First-principles data

| Compound | Case | Theory | Remark | Electric field in the film perpendicular to the interfaces (positive in the polarisation direction) [MV/cm] |
|---|---|---|---|---|
| short-circuited Hf(0001)/wurtzite GaN(0001)/Hf(0001) capacitor | 8 cation planes thick, hcp Hf strained to fit the film, single domain | LDA on r²SCAN+rVV10 geometries | not checked against measurements; an interface reacted | 6.3 |
| (001)-oriented SrRuO3/P4mm-PbTiO3/SrRuO3 heterostructure with SrO-terminated electrodes under short-circuit boundary conditions | 17 cation planes thick, ending in TiO2, cubic perovskite SrRuO3 strained to fit the film, abrupt single-domain model, with Zr in place of all the outermost cations at its top interface, polarized away from the top interface | TASK on r²SCAN+rVV10 geometries | not checked against measurements; sensitive to spin; carriers spilled into the film in r2SCAN+rVV10, so barriers and fields reflect a pinned band edge, not the interface | -4.8 |
| RuO2/AlN/RuO2 stack in short circuit ((0001)-oriented wurtzite film, O-terminated (100) electrodes) | 8 cation planes thick, rutile RuO2 strained to fit the film, single domain | RPBE on r²SCAN+rVV10 geometries | not checked against measurements; an electrode reconstructed; an interface reacted | -7.9 |
| shorted metal-ferroelectric-metal structure of Pca2_1 ZrO2(001) with N-terminated WN(0001) as top and bottom electrodes | 8 cation planes thick, NiAs-type WN strained to fit the film, abrupt single-domain model, polarization counted from cubic fluorite | RPBE on r²SCAN+rVV10 geometries | not checked against measurements; the electrode is strained by up to 6.8%; an electrode reconstructed | 8.9 |
| a shorted capacitor of polar (Pca21) Hf0.5Zr0.5O2 (111) between Ru(0001) electrodes | 6 cation planes thick, ordered alloy, hcp Ru strained to fit the film, abrupt single-domain model, polarization counted from cubic fluorite, with Si in place of all the outermost cations at its top interface, polarized toward the top interface | LDA on r²SCAN+rVV10 geometries | not checked against measurements; the film became distorted at an interface | 2.7 |
| shorted metal-ferroelectric-metal structure of Pca2_1 HfO2(001) with Mo-terminated MoN(0001) as top and bottom electrodes | 8 cation planes thick, NiAs-type MoN strained to fit the film, abrupt single-domain model, polarization counted from cubic fluorite | LDA on r²SCAN+rVV10 geometries | not checked against measurements; the electrode is strained by up to 5.7% | 2.4 |
| a shorted capacitor of tetragonal (P4mm) BaTiO3 (001) between RuO2-ended SrRuO3(001) electrodes | 9 cation planes thick, ending in BaO, cubic perovskite SrRuO3 strained to fit the film, abrupt single-domain model, polarity named as it started | TASK on r²SCAN+rVV10 geometries | not checked against measurements; the film is so thin that its interfaces distort its middle; the film lost most of its polarization as it relaxed | -0.4 |
| shorted PbTiO3-based FeCAP (P4mm phase, (001) orientation) with Pt(001) electrodes | 9 cation planes thick, ending in PbO, fcc Pt strained to fit the film, abrupt single-domain model | r²SCAN+rVV10 | not checked against measurements; the film is so thin that its interfaces distort its middle | -1.6 |
| RhAl/Al0.67Sc0.33N/RhAl stack in short circuit ((0001)-oriented wurtzite film, Al-terminated (001) electrodes) | 8 cation planes thick, ordered alloy with zigzag chains of the rarer cation, CsCl-type RhAl strained to fit the film, abrupt single-domain model | LDA on r²SCAN+rVV10 geometries | not checked against measurements; the electrode is strained by up to 5.3%; a band edge may be pinned at the Fermi level | 5.6 |
| a shorted capacitor of wurtzite AlN (0001) between W(111) electrodes | 8 cation planes thick, bcc W strained to fit the film, abrupt single-domain model | r²SCAN+rVV10 | not checked against measurements | -1.4 |
| short-circuited Pt(111)/wurtzite Al0.67Sc0.33N(0001)/Pt(111) capacitor | 8 cation planes thick, ordered alloy with zigzag chains of the rarer cation, fcc Pt strained to fit the film, abrupt single-domain model, with 1/3 N removed for each outermost cation at its top interface, polarized toward the top interface | TASK on r²SCAN+rVV10 geometries | not checked against measurements | -8.5 |
| shorted metal-insulator-metal capacitor with WSi2(110) electrodes and a wurtzite AlN(0001) dielectric | 8 cation planes thick, tetragonal WSi2 strained to fit the film, abrupt single-domain model | TASK on r²SCAN+rVV10 geometries | not checked against measurements; an electrode reconstructed | 2.0 |
| a shorted capacitor of polar (Pca21) Hf0.5Zr0.5O2 (001) between Zr-ended ZrB2(0001) electrodes | 8 cation planes thick, ordered alloy, AlB2-type ZrB2 strained to fit the film, abrupt single-domain model, polarization counted from cubic fluorite | r²SCAN+rVV10 | not checked against measurements; the film became distorted at an interface | -2.4 |
| TiN(001)/P4mm-BaTiO3(001)/TiN(001) capacitor under short-circuit boundary conditions | 17 cation planes thick, ending in BaO, rock-salt TiN strained to fit the film, abrupt single-domain model | LDA on r²SCAN+rVV10 geometries | not checked against measurements; the electrode is strained by up to 6.1%; carriers spilled into the film in r2SCAN+rVV10, so barriers and fields reflect a pinned band edge, not the interface | 1.5 |
| ZrB2(0001)/w-Al0.67Sc0.33N(0001)/ZrB2(0001) junction in short circuit with B termination of both electrodes | 8 cation planes thick, ordered alloy with zigzag chains of the rarer cation, AlB2-type ZrB2 strained to fit the film, abrupt single-domain model | PBEsol in Quantum ESPRESSO on r²SCAN+rVV10 geometries | not checked against measurements | 5.9 |
| TiN/Al0.67Sc0.33N/TiN stack in short circuit ((0001)-oriented wurtzite film, Ti-terminated (111) electrodes) | 10 cation planes thick, ordered alloy with zigzag chains of the rarer cation, rock-salt TiN strained to fit the film, abrupt single-domain model | RPBE on r²SCAN+rVV10 geometries | not checked against measurements; the electrode is strained by up to 5.6% | 4.5 |
| metal-ferroelectric-metal stack of (111)-oriented Pca2_1 Hf0.5Zr0.5O2 and Si-terminated CoSi2(111) at zero bias | 6 cation planes thick, ordered alloy, fluorite-type CoSi2 strained to fit the film, abrupt single-domain model, polarization counted from cubic fluorite | PBEsol on r²SCAN+rVV10 geometries | not checked against measurements | 0.2 |
| WN(0001)/w-GaN(0001)/WN(0001) junction in short circuit with N termination of both electrodes | 8 cation planes thick, NiAs-type WN strained to fit the film, abrupt single-domain model | LDA on r²SCAN+rVV10 geometries | not checked against measurements; an electrode reconstructed | 0.4 |
| a shorted capacitor of polar (Pca21) Hf0.5Zr0.5O2 (111) between Co(0001) electrodes | 6 cation planes thick, ordered alloy, hcp Co strained to fit the film, abrupt single-domain model, polarization counted from cubic fluorite | RPBE on r²SCAN+rVV10 geometries | not checked against measurements | -0.1 |
| a shorted capacitor of polar (Pca21) Hf0.5Zr0.5O2 (001) between Mo(110) electrodes | 8 cation planes thick, ordered alloy, bcc Mo strained to fit the film, abrupt single-domain model, polarization counted from cubic fluorite, with 1/2 O removed for each outermost cation at its top interface, polarized toward the top interface | RPBE on r²SCAN+rVV10 geometries | not checked against measurements | -3.2 |
| short-circuited Ru(0001)/HfO2(001)/Ru(0001) capacitor with a polar Pca2_1 film | 8 cation planes thick, hcp Ru strained to fit the film, abrupt single-domain model, polarization counted from cubic fluorite | TASK on r²SCAN+rVV10 geometries | not checked against measurements; the electrode is strained by up to 6.4% | 1.6 |
| short-circuited Al(111)/wurtzite Al0.67Sc0.33N(0001)/Al(111) capacitor | 8 cation planes thick, ordered alloy with zigzag chains of the rarer cation, fcc Al strained to fit the film, abrupt single-domain model, with 1/3 N added for each outermost cation at its top interface, polarized away from the top interface | LDA on r²SCAN+rVV10 geometries | not checked against measurements; an electrode reconstructed | 1.4 |
| a shorted capacitor of polar (Pca21) Hf0.5Zr0.5O2 (001) between Si-ended WSi2(001) electrodes | 8 cation planes thick, ordered alloy, tetragonal WSi2 strained to fit the film, abrupt single-domain model, polarization counted from cubic fluorite | RPBE on r²SCAN+rVV10 geometries | not checked against measurements | 3.3 |
| NbN/ZnO/NbN stack in short circuit ((0001)-oriented wurtzite film, Nb-terminated (111) electrodes) | 8 cation planes thick, rock-salt NbN strained to fit the film, single domain | r²SCAN+rVV10 | not checked against measurements; an interface reacted; carriers spilled into the film in r2SCAN+rVV10, so barriers and fields reflect a pinned band edge, not the interface | 5.7 |